Computed values

Crystal & Space group & Functional & Remark & Mixing enthalpy with respect to P-3m1 Mg2Pd3Sn and P-3m1 Mg2Ag3Sn [meV atom⁻¹] \\
\hline
Mg4Ag5PdSn2 & Cm & BEEF-vdW & doubtful: it includes the strain energy of another functional's geometry & -7.549 \\